PBEsol+U+SOC run on half-Heusler TmPtSb finished: density of states within about 0.2 eV of the Fermi level = 0.913 states/eV per atom, largest spin moment on one atom = 1.766 μB, largest orbital moment on one atom, in size = 1.921 μB
PBEsol run on Ti₂Co₇ in Fmmm finished: calculated band gap = 0.00 eV
HSE06 run on β′-molybdic anhydride, Zr-on-Mo substitution (Zr_Mo) (site 2 of 2), substituted fraction x = 1/8 (remark: doubtful: the cell isn't fully relaxed) finished: substitution energy = -0.40 eV
HSE12s run on ZrTi₂N₄ in Cmcm finished: density of states within about 0.4 eV of the Fermi level = 0.026 states/eV per atom
r²SCAN run on K₂Ni₃Se₄(010) slab in Fddd, 5.2 Å slab finished: electron affinity = 3.45 eV
MS-PBEl run on Ruddlesden-Popper Ba₂ZrO₄, Sr-on-Zr substitution (Sr_Zr), substituted fraction x = 1/5 finished: calculated widest gap near the Fermi level = 3.369 eV, calculated gap between filled and empty levels = 0.000 eV
r²SCAN run on AlB2-type magnesium diboride in P6/mmm, Ag-on-Mg substitution (Ag_Mg), substituted fraction x = 1/24 finished: density of states within about 0.4 eV of the Fermi level = 0.206 states/eV per atom
PBEsol run on Ti₆MoCu in I4/mmm, neutral Mo vacancy (V_Mo), 32-atom cell, μi = μi(pure element) finished: formation energy = 1.25 eV
mTASK run on KP₂BiS₆ in P2₁, neutral P vacancy (V_P) (site 2 of 2), calculated in a cell of 40 atoms finished: net spin moment of the cell = 1 μB, largest spin moment on one atom = 0.405 μB
HSE06 run on CaMg₂CdTe₃Se in Immm finished: volume = 27.0 Å³ per atom
HSE06 run on MgVO₃ in Cmcm, Co-on-Mg substitution (Co_Mg), substituted fraction x = 1/6 finished: substitution energy = 2.75 eV
r²SCAN+SOC run on Hf₂Ge in I4/mcm finished: density of states within about 0.4 eV of the Fermi level = 0.377 states/eV per atom